Computed values

DFT (r2SCAN) predicts that a (100) slab of Sc3SiN (about 9 Å thick (on the ordered crystal's own axes), with In for the outermost Sc) has a density of states within about 0.2 eV of the Fermi energy of 0.490 states/eV per atom. DFT (PBEsol) predicts that a HfTiMoNi(110) slab [P4mm] (9.0 Å film) has a computed Eg of 0.0 eV. hybrid DFT (HSE06) gives a SrMgAg5(100) slab [I-4m2] (7.2 Å film) (remark: doubtful: it includes the strain energy of another functional's geometry) a surface formation energy of 0.8 J m-2. hybrid DFT (HSE06) predicts that an YTlSSe(11-20) slab [P63mc] (8.0 Å film) has a CBM depth below vacuum of 2.2 eV. DFT (r2SCAN) gives a MgTiNi(100) slab [P4/nmm] (6.0 Å film) a computed Eg of 0.0 eV. DFT (PBEsol) predicts that TaNbIn [I4mm] has a bulk elastic modulus of 151 GPa. DFT (PBEsol) predicts that a neutral vacancy on the Au sublattice in Ca4AuZn [P4/mmm] (24-atom cell, from the pure elements) has a formation energy of 1.8 eV. SevenNet-l3i5 (machine-learned potential) predicts that ordered MgPbTe0.25S0.75Se [P1] has an isotropic aggregate VS of 1.905 km/s and a θD from elastic constants of 215.8 K. PET-OMat-S (machine-learned potential) predicts that ordered Ta0.5Nb0.5As1.75P0.25 [P1] has an isotropic aggregate VS of 3.048 km/s and a θD from elastic constants of 382.6 K. hybrid DFT (HSE06) predicts that a Mn-on-Ti substitution in TiCoSi [P-62m] (16.7% Mn) has a density of states within about 0.4 eV of the Fermi energy of 0.308 states/eV per atom, a spin polarisation in the vicinity of the Fermi level of -4.78 %, a total magnetization of the cell of 11.62 μB and a largest single-site spin moment (m_max) of 3.982 μB. r2SCAN+rVV10 predicts that an As-on-S substitution in BeCd3S4 [P-43m] (1 in 16) (remark: doubtful: it includes the strain energy of another functional's geometry) has a ΔE_sub of 2.8 eV. DFT (r2SCAN) gives NiCu2Sn4 [R-3m] a length of lattice vector a of 4.208 angstrom, a length of lattice vector c of 26.61 angstrom, a ρ of 8.067 g cm⁻³, an average nearest-neighbor distance of 2.581 angstrom and a shortest interatomic distance of 2.485 angstrom. hybrid DFT (HSE06) gives VIr8Ni2 [C2/m] a density of states within about 0.4 eV of the Fermi energy of 0.692 states/eV per atom. DFT (PBEsol) predicts that B19 TiPd [Pmma] has a density of states within about 0.2 eV of the Fermi energy of 1.164 states/eV per atom and a Fermi velocity averaged over the Fermi surface of 2.948 10⁵ m/s. SevenNet-0 (machine-learned potential) gives Ga4Fe4N [I4/mmm] an E_f of 0.0 eV/atom. HISS gives the (110) surface of Zr2NbPd [P4/mmm] (7.1 Å film) (remark: doubtful: it includes the strain energy of another functional's geometry) a surface formation energy of 2.1 J m-2. DFT (r2SCAN) predicts that a Ga-on-Al substitution in Sr3HfAl2O9 [P-3m1] (16.7% Ga) has a length of lattice vector a of 5.529 angstrom, a length of lattice vector c of 6.804 angstrom, a mean distance between the dopant and its 6 nearest neighbours of 1.961 angstrom and a change in average atomic volume of 0.946 %. mTASK predicts that 2H-WSe2 [P63/mmc] has a computed largest energy gap near the Fermi level of 1.538 eV and a computed energy gap between occupied and unoccupied states of 1.538 eV. Experimentally, it has a band gap of 1.2 eV (indirect). hybrid DFT (HSE06) predicts that a (001) slab of Mo (about 8 Å thick, with W for the outermost Mo) has a computed Eg of 0.0 eV. DFT (r2SCAN) predicts that a Ge-on-In substitution (site 2 of 3) in Ca2AgIn8 [P4/mmm] (1 in 32) has a density of states within about 0.4 eV of the Fermi energy of 0.406 states/eV per atom. DFT (PBEsol) predicts that the (001) surface of CrB-type SrGe [Cmcm] (18.6 Å film) has a density of states within about 0.2 eV of the Fermi energy of 0.260 states/eV per atom. DFT (PBEsol) predicts that Co2NiCu [I-4m2] has a length of lattice vector a of 3.511 angstrom, a length of lattice vector c of 6.895 angstrom, a ρ of 9.384 g cm⁻³, an average nearest-neighbor distance of 2.460 angstrom and a shortest interatomic distance of 2.460 angstrom. DFT (PBEsol) predicts that Cd6STe5 [P3m1] has a computed largest energy gap near the Fermi level of 0.333 eV and a computed energy gap between occupied and unoccupied states of 0.333 eV. DFT (PBEsol) predicts that ordered Cd0.25Zn0.75Se0.5Te0.5 [Amm2] has a bulk elastic modulus of 53 GPa. DFT (PBEsol) gives a NaBi3O4Br2(110) slab [Amm2] (7.8 Å film) a surface formation energy of 0.6 J m-2. HSE06+D3(BJ) gives a neutral Te-on-S antisite (site 1 of 7) in ordered NbWS3.5Te0.5 [P3m1] (36-atom cell, from the pure elements) (remark: doubtful: it includes the strain energy of another functional's geometry) a formation energy of 1.2 eV. DFT (PBEsol) predicts that Mg3Y3PdCu2 [P-62m] has a bulk elastic modulus of 68 GPa. DFT (LDA) predicts that NiSbTe [P213] has a density of states within about 0.4 eV of the Fermi energy of 0.496 states/eV per atom. DFT (r2SCAN) predicts that a Zn-on-Cu substitution (site 1 of 3) in Cu3Mo2O9 [P-1] (1 in 6) has a length of lattice vector a of 7.280 angstrom, a b of 7.903 angstrom, a length of lattice vector c of 8.155 angstrom, a mean distance between the dopant and its 4 nearest neighbours of 2.008 angstrom and a change in average atomic volume of 1.776 %. BEEF-vdW predicts that a MgNi2Cu3(0001) slab [R-3m] (18.8 Å film) (remark: doubtful: it includes the strain energy of another functional's geometry) has a surface formation energy of 1.1 J m-2. hybrid DFT (HSE06) gives a neutral Ti vacancy in Hf5ZrTi2N4 [P1] (36-atom cell, from the pure elements) (remark: doubtful: it includes the strain energy of another functional's geometry) a formation energy of 3.9 eV. HSEsol gives an Ag-on-Cu substitution in SrCu2B2O6 [I4/mcm] (1 in 8) (remark: not the ground state) a computed energy gap between occupied and unoccupied states of 2.288 eV, a total magnetization of the cell of 5.997 μB and a largest single-site spin moment (m_max) of 0.704 μB.